{"compound": "aqueous-phase hydrolysis of the In-O linkage by H3O⁺ in the In(OH)2(H2O)-OIn(OH)2(H2O) cluster representing In2O3", "system": "3 more waters included explicitly, 1 mol dm⁻³ etchant, proceeds by hydrolysis", "method": "PBE0-D3(BJ)/SMD//B3LYP-D4", "remark": "this method missed its lab check; the change with temperature is unreliable; the metal has fewer neighbors than in many solids, so may react far more easily than its film; the metal may hold too few waters; ωB97M-V's barriers on metals are below measured ones; forms with a further bridge, which can be much lower, were left out", "base-10 logarithm of the per-bond Eyring rate in s⁻¹ at 80 °C and an etchant concentration of 1 mol L⁻¹": 6.1, "base-10 logarithm of the per-bond Eyring rate in s⁻¹ at 160 °C and an etchant concentration of 1 mol L⁻¹": 7.3}
{"compound": "the reaction SiH2Cl* → SiH2* + Cl* on Si-terminated TaSi2(10-12)", "method": "optB88-vdW//rev-vdW-DF2", "remark": "not checked against measurements", "ΔE of reaction with adsorbates at infinite separation [eV]": -0.44}
{"compound": "an extra Mo atom in hydrogenated amorphous silicon carbonitride (SiCN:H) with 39% H", "system": "charge +3, mean over cells' lowest sites", "method": "r²SCAN", "remark": "this method missed its lab check; the glass is a bond-switching model", "distance between Mo and the closest atom [Å]": 1.90}
{"compound": "Al(C2H5)2Cl* → Al(C2H5)2* + Cl* on the Al-terminated θ-CuAl2(001) surface", "method": "RPBE//rev-vdW-DF2", "barrier height from the adsorbed reactant to the transition state [eV]": 0.30, "transition-state energy relative to the gas-phase reactant [eV]": -0.20}
{"compound": "amorphous InGaZnO4 quenched at 270 K/ps", "system": "O atom (bonded to 2 In and 2 Zn; 3.25 Å from the defect) at an O vacancy holding two H (charge +2; as one H on metal and a hydroxyl; the missing O was bonded to 2 In and 2 Zn; nearest metals Zn at 1.7 Å, Zn at 1.9 Å, In at 2.9 Å, In at 3.4 Å and Ga at 3.5 Å)", "method": "r²SCAN", "remark": "such values missed their lab check; a learned potential made the glass; includes a lasting rearrangement of the glass", "¹⁷O quadrupole coupling C_Q (eQV_zz/h) [MHz]": -0.93, "η (EFG)": 0.60}
{"compound": "amorphous SiO2 surface bearing 4.1 OH groups per nm²", "system": "reaction O-H* + SiPh(OMe)3 → O-SiPh(OMe)2* + MeOH (SiPh(OMe)3 = trimethoxy(phenyl)silane), 1.45 nm² periodic slab, gas held at 10 Pa", "method": "transition-state theory on rev-vdW-DF2//r2SCAN+rVV10", "remark": "not checked against measurements; one patch of a glass that a learned potential made; the slab has a lower form", "−k_B d ln k_des/d(1/T) of the gaseous product at 250 °C [eV]": 0.35, "decadic logarithm of the rate constant for release of the gaseous product from the surface in s⁻¹ at 250 °C": 12.0}
{"compound": "Y-substituted wurtzite Ga0.75Sc0.25N (8.33% cation-site substitution)", "system": "zero pressure, one Ga32Sc12Y4N48 SQS", "method": "PBEsol", "remark": "not checked against measurements", "square of the thickness-mode electromechanical coupling factor k_t [%]": 12.1}
{"compound": "[Zn(C2H6O2)(H2O)4]²⁺(aq)", "system": "octahedral, singlet, ligand bound by 2 alcohol OH, protonated at coordinated alcohol O ×2; ligand, in any protonation state: ethylene glycol", "method": "B3LYP-D4/C-PCM with no outer waters", "highest harmonic frequency [cm⁻¹]": 3821}
{"compound": "MgIr3Si7", "space_group": "R-3c", "system": "cell and coordinates from the r²SCAN meta-GGA", "method": "HSE06 + Boltzmann transport with a constant mean free path", "remark": "the same calculation in r2SCAN missed its lab check", "ordinary Hall coefficient for B ∥ a and ω_cτ ≪ 1 at 295 K (R_H < 0 for electrons) [×10⁻¹⁰ m³/C]": 6.36, "low-field ordinary Hall coefficient R_H at 295 K for B ∥ c [×10⁻¹⁰ m³/C]": 9.45, "direction-averaged ordinary low-field Hall coefficient R_H at 295 K (negative for electrons) [×10⁻¹⁰ m³/C]": 7.39}
{"compound": "strontium-doped ZrO2, monoclinic P21/c polymorph, 6.25% cation-site substitution, 3.12% of O sites vacant as compensation", "system": "zero pressure, one Zr30Sr2O62 SQS", "method": "r2SCAN+rVV10", "remark": "not checked against measurements", "relative energy with respect to the ferroelectric Pca2_1 phase [meV per formula unit]": 1.6}
{"compound": "amorphous In-Ga-Zn-O (In:Ga:Zn = 3:1:2)", "system": "In atom (bonded to 4 O; 3.67 Å from the defect) at an O vacancy (charge 0; the missing O was bonded to 1 In, 1 Ga and 2 Zn; nearest metals In at 1.4 Å, Zn at 1.8 Å, Zn at 2.6 Å, Ga at 3.0 Å and Ga at 3.6 Å)", "method": "r²SCAN", "remark": "such values missed their lab check, which had only other elements; a learned potential made the glass", "¹¹⁵In quadrupolar coupling constant C_Q [MHz]": 265, "η (EFG)": 0.33}
{"compound": "Al2O3/Si(001) interface", "system": "O atom (bonded to 1 Si at 1.68 Å and 2 Al at 1.91 to 1.99 Å; 1.8 Å from the defect's centre; 1.2 Å into the amorphous Al2O3 from the interface) at an O vacancy (charge 0; 0.2 Å into the amorphous Al2O3 from the interface) in a stack", "method": "HSE06 ΔSCF", "remark": "atoms' shifts narrowly missed their lab check; one small model of the interface; includes a wider rearrangement of the stack", "E_B(O 1s, with defect) − E_B(O 1s, same atom without defect) [eV]": 0.93}
{"compound": "perovskite-type SrTiO3 in which indium replaces 1 of the titanium atoms and fluorine replaces 1 of the oxygen atoms in 4 formula units", "system": "most stable of the configurations tested, unstressed, P1 space group", "method": "r2SCAN+rVV10", "remark": "not checked against measurements", "normalised weight w_O at the valence band edge": 0.97, "CBM Ti fraction": 0.91, "CBM O fraction": 0.06}
{"compound": "wurtzite-type GaN with lithium substituted on 4.17% and hafnium on 8.33% of the cation sites", "system": "zero pressure, one Ga42Hf4Li2N48 SQS", "method": "r2SCAN+rVV10", "remark": "not checked against measurements", "open-circuit LA velocity along c, v_L^D [km/s]": 7.32}
{"compound": "gaseous N,N'-diisopropylacetamidine (HiPr-amd)", "system": "N atom (bonded to H and 2 C), in the isolated-molecule limit", "method": "r2SCAN ΔSCF on r2SCAN+rVV10 geometries", "vacuum-referenced N 1s core-level binding energy calibrated against one experimental peak [eV]": 404.71, "ΔBE(N 1s) vs. gas-phase NH3 (reference N bonded to 3 H) [eV]": -0.81, "initial-state contribution to the N 1s core-level shift relative to N bonded to 3 H in gas-phase NH3 [eV]": 0.84, "final-state component ΔE_final of the N 1s shift from N bonded to 3 H in NH3 gas [eV]": -1.65}
{"compound": "amorphous Al2O3 surface bearing 7.2 OH groups per nm²", "system": "reaction O-H* + AlMe2(OiPr) → O-AlMe2* + iPrOH (AlMe2(OiPr) = isopropoxodimethylaluminium), 1.11 nm² surface unit cell", "method": "rev-vdW-DF2//r2SCAN+rVV10", "remark": "r2SCAN+rVV10 missed its lab check on barriers; an unconfirmed saddle; one patch of a glass that a learned potential made; the slab has a lower form", "saddle-point energy relative to the isolated reactants [eV]": -2.15}